Simulation summary

acetylacetonate release IrO(acac)* → IrO* + acac* on iridium (100), acac: acetylacetonate
functional: harmonic transition-state theory on optB88-vdW//rev-vdW-DF2
remark: the same calculation in rev-vdW-DF2 missed its lab check on barriers; the barrier may be too low, as DFT didn't follow the whole path
log10 k_fwd (s⁻¹) at 200 °C: 3.4
log10 k_fwd (s⁻¹) at 300 °C: 5.1
log10 k_fwd (s⁻¹) at 400 °C: 6.3
log10 of the reverse rate coefficient in s⁻¹ per surface site at 300 °C, for unit coverages of the reacting species: -4.4

CH₂C(O)CHC(CH)O* → CH₂C(O)CHCO* + CH* on Pt(111)
functional: harmonic transition-state theory on rev-vdW-DF2
remark: this method missed its lab check on barriers
log10 k_fwd (s⁻¹) at 200 °C: 5.0
log10 k_fwd (s⁻¹) at 300 °C: 6.4
log10 k_fwd (s⁻¹) at 400 °C: 7.4
log10 of the reverse rate coefficient in s⁻¹ per surface site at 300 °C, for unit coverages of the reacting species: -0.3

conversion of surface-bound cyclo[CH₂CHCHCHCHCHCHCH] to cyclo[CCHCH₂CHCHCHCHCH] by O adatoms, with OH* as co-product, on Rh(100)
functional: harmonic transition-state theory on optB88-vdW//rev-vdW-DF2
remark: the same calculation in rev-vdW-DF2 missed its lab check on barriers
log10 of the forward rate constant in site⁻¹ s⁻¹ at 200 °C and unit coverages: 2.3
log10 of the forward rate constant in site⁻¹ s⁻¹ at 300 °C and unit coverages: 4.0
log10 of the forward rate constant in site⁻¹ s⁻¹ at 400 °C and unit coverages: 5.3
log10 of the reverse rate coefficient in s⁻¹ per surface site at 300 °C, for unit coverages of the reacting species: 6.3

elementary step HfNF₃* → HfNF₂* + F* at the Hf/N-terminated (100) surface of HfN
functional: harmonic transition-state theory on optB88-vdW//rev-vdW-DF2
remark: the same calculation in rev-vdW-DF2 missed its lab check on barriers
log10 k_fwd (s⁻¹) at 200 °C: -0.2
log10 k_fwd (s⁻¹) at 300 °C: 2.1
log10 k_fwd (s⁻¹) at 400 °C: 3.7
log10 of the reverse rate coefficient in s⁻¹ per surface site at 300 °C, for unit coverages of the reacting species: 6.9

reaction Ru(CH2CHCHCH2)(PhEt)* → Ru(PhEt)* + CH2CHCHCH2* on Ru(0001), PhEt: ethylbenzene
functional: harmonic transition-state theory on RPBE//rev-vdW-DF2
remark: a bond is so stretched that an adsorbate may be little more than its pieces; DFT didn't follow the whole path
log10 k_fwd (s⁻¹) at 200 °C: -0.1
log10 k_fwd (s⁻¹) at 300 °C: 2.0
log10 k_fwd (s⁻¹) at 400 °C: 3.4

reaction Ni(CH2CHCH2)(Cp)* → Ni(CH2CHCH2)* + (Cp)* on Si-terminated NiSi2(111) precovered with 5.2 H per nm², periodic surface cell of 1.15 square nanometres
functional: harmonic transition-state theory on r2SCAN+rVV10//rev-vdW-DF2
remark: the same calculation in rev-vdW-DF2 missed its lab check on clean surfaces' barriers; DFT didn't follow the whole path; may be too fast, as any rise to the separated fragments isn't counted
log10 k_fwd (s⁻¹) at 200 °C: 6.7
log10 k_fwd (s⁻¹) at 300 °C: 7.9
log10 k_fwd (s⁻¹) at 400 °C: 8.8
log10 of the reactive sticking coefficient at 300 °C, neglecting site blocking by the layer: 0.0

bond cleavage in adsorbed SiCl₂N(CH₃)₂ yielding SiClN(CH₃)₂* + Cl* on the Mo/Si termination of tetragonal MoSi₂(110)
functional: harmonic transition-state theory on RPBE//rev-vdW-DF2
remark: no saddle was found on the path
log10 k_fwd (s⁻¹) at 200 °C: 13.0
log10 k_fwd (s⁻¹) at 300 °C: 13.1
log10 k_fwd (s⁻¹) at 400 °C: 13.1
log10 of the reverse rate coefficient in s⁻¹ per surface site at 300 °C, for unit coverages of the reacting species: 10.0

reaction RuCp2* + H* → Ru(Cp)* + CpH* on Al-terminated RuAl(100) precovered with 16.1 H per nm², periodic surface cell of 1.61 square nanometres
functional: harmonic transition-state theory on rev-vdW-DF2
remark: this method missed its lab check on clean surfaces' barriers; the layer rearranges into a higher form than its reference, and a lower one may exist; DFT didn't follow the whole path; may be too fast, as any rise to the separated fragments isn't counted
log10 of the forward rate constant in site⁻¹ s⁻¹ at 200 °C and unit coverages: -3.1
log10 of the forward rate constant in site⁻¹ s⁻¹ at 300 °C and unit coverages: -0.4
log10 of the forward rate constant in site⁻¹ s⁻¹ at 400 °C and unit coverages: 1.5

SiH₂I₂* → SiHI₂* + H* step on Si-terminated Mo₃Si(110) at a N(CH₃)₂ precoverage of 3.7 nm⁻², periodic surface cell of 1.35 square nanometres
functional: harmonic transition-state theory on r2SCAN+rVV10//rev-vdW-DF2
remark: the same calculation in rev-vdW-DF2 missed its lab check on clean surfaces' barriers; the layer rearranges into a higher form than its reference, and a lower one may exist; the search may have missed a lower arrangement of the layer
log10 k_fwd (s⁻¹) at 200 °C: 10.4
log10 k_fwd (s⁻¹) at 300 °C: 10.9
log10 k_fwd (s⁻¹) at 400 °C: 11.2
log10 of the reverse rate coefficient in s⁻¹ per surface site at 300 °C, for unit coverages of the reacting species: 10.9

reaction Al(Me-amd)Cl2* → Al(Me-amd)Cl* + Cl* on Al-terminated Ni2Al3(10-11), Me-amd: N,N'-dimethylacetamidinate
functional: harmonic transition-state theory on RPBE//rev-vdW-DF2
remark: the barrier may be far too high, as the path may not begin at the reactant's lowest pose
log10 k_fwd (s⁻¹) at 200 °C: 12.2
log10 k_fwd (s⁻¹) at 300 °C: 12.6
log10 k_fwd (s⁻¹) at 400 °C: 12.8
log10 of the reverse rate coefficient in s⁻¹ per surface site at 300 °C, for unit coverages of the reacting species: 5.7
log10 of the reactive sticking probability at 300 °C: -2.7

CH3CH(CH2)CH3 ligand loss, Al(CH3CH(CH2)CH3)2(C5H4Et)(ads) → Al(CH3CH(CH2)CH3)(C5H4Et)(ads) + CH3CH(CH2)CH3(ads), on the mixed Al/Co-terminated CoAl(110) surface
functional: harmonic transition-state theory on rev-vdW-DF2
remark: this method missed its lab check on barriers; the program warned about an electronic state; an adsorbate's ring lies on the surface, and has nearly left its metal
log10 k_fwd (s⁻¹) at 200 °C: 9.7
log10 k_fwd (s⁻¹) at 300 °C: 10.2
log10 k_fwd (s⁻¹) at 400 °C: 10.5
log10 of the reverse rate coefficient in s⁻¹ per surface site at 300 °C, for unit coverages of the reacting species: 4.6

reaction Co(iPr-amd)2* → Co(CH3CH(CH3)NC(CH3)NC(CH3)CH3)(iPr-amd)* + H* on Co/Si-terminated CoSi(100) precovered with 14.1 Si per nm², 1.56 nm² cell, iPr-amd: N,N'-diisopropylacetamidinate
functional: harmonic transition-state theory on RPBE//rev-vdW-DF2
remark: the surface itself rearranges; DFT didn't follow the whole path; may be too fast, as any rise to the separated fragments isn't counted; may be bound too weakly, as this method favours another spin; the reactant is unbound in this method, so this means little
log10 k_fwd (s⁻¹) at 200 °C: -8.9
log10 k_fwd (s⁻¹) at 300 °C: -5.4
log10 k_fwd (s⁻¹) at 400 °C: -3.0